Simulation summary

Pd3AuBi8 (#148) by r2SCAN+rVV10 → R at λ = 450 nm 68 %, R at λ = 550 nm 69 %, R at λ = 633 nm 67 %, R at λ = 650 nm 67 %
ordered Hf0.5Ti0.5Rh (#123) by DFT-r2SCAN → R at λ = 450 nm 45 %, R at λ = 550 nm 53 %, R at λ = 633 nm 54 %, R at λ = 650 nm 54 %
Y6Sb5Te (#12) by r2SCAN+rVV10 → R at λ = 450 nm 38 %, R at λ = 550 nm 39 %, R at λ = 633 nm 39 %, R at λ = 650 nm 38 %
Ti4NbMn (#12) by DFT-r2SCAN → R at λ = 450 nm 59 %, R at λ = 550 nm 57 %, R at λ = 633 nm 57 %, R at λ = 650 nm 57 %
CaMg4Ag2 (#65) by DFT-r2SCAN → R at λ = 450 nm 75 %, R at λ = 550 nm 81 %, R at λ = 633 nm 82 %, R at λ = 650 nm 83 %
Sc2NiPt3Ga2 (#156) by DFT-r2SCAN → R at λ = 450 nm 42 %, R at λ = 550 nm 48 %, R at λ = 633 nm 54 %, R at λ = 650 nm 54 %
Zr3RuS6 (#148) by DFT-r2SCAN → R at λ = 450 nm 30 %, R at λ = 550 nm 29 %, R at λ = 633 nm 30 %, R at λ = 650 nm 31 %
Ca3Rh4Al12 (#194) by DFT-r2SCAN → R at λ = 450 nm 52 %, R at λ = 550 nm 47 %, R at λ = 633 nm 43 %, R at λ = 650 nm 44 %
Ag2GaAl2 (#166) by DFT-r2SCAN → R at λ = 450 nm 83 %, R at λ = 550 nm 81 %, R at λ = 633 nm 81 %, R at λ = 650 nm 80 %
ScZrAs2 (P4/mmm) by DFT-r2SCAN → R at λ = 450 nm 39 %, R at λ = 550 nm 37 %, R at λ = 633 nm 35 %, R at λ = 650 nm 35 %
La4OsRhCl2 (P2/m) by r2SCAN+rVV10 → R at λ = 450 nm 37 %, R at λ = 550 nm 35 %, R at λ = 633 nm 37 %, R at λ = 650 nm 37 %
SrRuSn2 (#11) by DFT-r2SCAN → R at λ = 450 nm 41 %, R at λ = 550 nm 49 %, R at λ = 633 nm 48 %, R at λ = 650 nm 49 %
Ag3Ga (#187) by DFT-r2SCAN → R at λ = 450 nm 72 %, R at λ = 550 nm 86 %, R at λ = 633 nm 88 %, R at λ = 650 nm 88 %
ScMgPt (#62) by DFT-r2SCAN → R at λ = 450 nm 51 %, R at λ = 550 nm 58 %, R at λ = 633 nm 61 %, R at λ = 650 nm 62 %
TiPt2Cu (#59) by DFT-r2SCAN → R at λ = 450 nm 53 %, R at λ = 550 nm 59 %, R at λ = 633 nm 56 %, R at λ = 650 nm 56 %
Pd4Pt4Te (I4/mmm) by DFT-r2SCAN → R at λ = 450 nm 64 %, R at λ = 550 nm 69 %, R at λ = 633 nm 73 %, R at λ = 650 nm 73 %
La3YSb2 (#71) by r2SCAN+rVV10 → R at λ = 450 nm 38 %, R at λ = 550 nm 38 %, R at λ = 633 nm 40 %, R at λ = 650 nm 41 %
WPtCu (#129) by DFT-r2SCAN → R at λ = 450 nm 60 %, R at λ = 550 nm 63 %, R at λ = 633 nm 65 %, R at λ = 650 nm 65 %
Mg4Ir2AlSi (#187) by DFT-r2SCAN → R at λ = 450 nm 49 %, R at λ = 550 nm 45 %, R at λ = 633 nm 45 %, R at λ = 650 nm 47 %
ScRuPdZn (Pmmm) by DFT-r2SCAN → R at λ = 450 nm 52 %, R at λ = 550 nm 54 %, R at λ = 633 nm 55 %, R at λ = 650 nm 56 %
Sc3Pd5Zn (P63/mcm) by DFT-r2SCAN → R at λ = 450 nm 42 %, R at λ = 550 nm 43 %, R at λ = 633 nm 45 %, R at λ = 650 nm 48 %
TiVRuAl (#216) by DFT-r2SCAN → R at λ = 450 nm 60 %, R at λ = 550 nm 51 %, R at λ = 633 nm 49 %, R at λ = 650 nm 49 %
SrAu2Al (#62) by DFT-r2SCAN → R at λ = 450 nm 56 %, R at λ = 550 nm 56 %, R at λ = 633 nm 61 %, R at λ = 650 nm 63 %
Zr5AgIn3 (#193) by DFT-r2SCAN → R at λ = 450 nm 43 %, R at λ = 550 nm 45 %, R at λ = 633 nm 53 %, R at λ = 650 nm 54 %
SrMg2ZnGe (#107) by DFT-r2SCAN → R at λ = 450 nm 51 %, R at λ = 550 nm 61 %, R at λ = 633 nm 60 %, R at λ = 650 nm 59 %
V4GaSn (#123) by DFT-r2SCAN → R at λ = 450 nm 56 %, R at λ = 550 nm 54 %, R at λ = 633 nm 54 %, R at λ = 650 nm 55 %
Fe6GaGe (P-6m2) by DFT-r2SCAN → R at λ = 450 nm 55 %, R at λ = 550 nm 56 %, R at λ = 633 nm 57 %, R at λ = 650 nm 57 %
ordered PdGe0.5Si0.5 (#31) by DFT-r2SCAN → R at λ = 450 nm 53 %, R at λ = 550 nm 52 %, R at λ = 633 nm 52 %, R at λ = 650 nm 52 %
WNi3 (#59) by DFT-r2SCAN → R at λ = 450 nm 63 %, R at λ = 550 nm 62 %, R at λ = 633 nm 61 %, R at λ = 650 nm 61 %
PrFe2Si2 (I4/mmm) by DFT-r2SCAN → R at λ = 450 nm 41 %, R at λ = 550 nm 42 %, R at λ = 633 nm 45 %, R at λ = 650 nm 45 %
B2 YbZn (Pm-3m) by DFT-r2SCAN → R at λ = 450 nm 47 %, R at λ = 550 nm 47 %, R at λ = 633 nm 59 %, R at λ = 650 nm 62 %
Ta2NbC3 (Immm) by DFT-r2SCAN → R at λ = 450 nm 31 %, R at λ = 550 nm 52 %, R at λ = 633 nm 61 %, R at λ = 650 nm 64 %